Calculated properties

Compound  System  Theory  Remark  Energy of the transition state less that on the clean surface, both relative to the gas [eV]
the reaction Ir(acac)3* → Ir(CH3C(O)CC(CH3)O)(acac)2* + H* on Ir(211) precovered with 4.4 Al per nm²  1.82 nm² cell, acac: acetylacetonate  RPBE//rev-vdW-DF2  the clean surface was searched harder than the layer  -0.40
SiH3CH3* → SiH2CH3* + H* on Si-terminated PtSi(011) (b < a < c) with 15.8 Si nm⁻² preadsorbed  in-plane cell area 1.58 nm²  optB88-vdW//rev-vdW-DF2  the same calculation in rev-vdW-DF2 missed its lab check on clean surfaces' barriers; the surface itself rearranges; the search may have missed a lower arrangement of the layer; it binds differently on the clean surface  0.32
the reaction SiH2Cl2* → SiH2Cl* + Cl* on Ru/Si-terminated CsCl-type RuSi(110) precovered with 14.4 Si per nm²  0.97 nm² cell  optB88-vdW//rev-vdW-DF2  the same calculation in rev-vdW-DF2 missed its lab check on clean surfaces' barriers; it binds differently on the clean surface  1.14
the reaction Mo(N(CH3)2)4* → Mo(CH3NCH2)(N(CH3)2)3* + H* on Mo(321) precovered with 5.4 Si per nm²  1.67 nm² cell  rev-vdW-DF2  this method missed its lab check on clean surfaces' barriers; the clean surface was searched harder than the layer; it binds differently on the clean surface  3.15